crystal	case	theory	remark	result
gas-phase dissociative ionization e⁻ + CoCp(CO)(OH2) → CoCp(CO)⁺ + H2O + 2 e⁻	-	PBE0-D3(BJ)//ωB97X-D3(BJ)	not checked against measurements; a ground state's spin is unsure	0 K thermochemical threshold energy 7.54 eV
gaseous Pd(OH)(hfac)	name: (hexafluoroacetylacetonato)(hydroxo)palladium	ωB97M-V//ωB97X-D3(BJ)	-	O 2p weight in the hole orbital created by vertical ionization 64 %; Pd 4d weight in the hole orbital created by vertical ionization 32 %; rms radius of the hole orbital for vertical ionization 1.5 Å